a-SiO2 with an AlCo metal gate / r²SCAN with HSE06 band edges (remark: a learned potential made the glass; doubtful) / p-SBH: 5.14 eV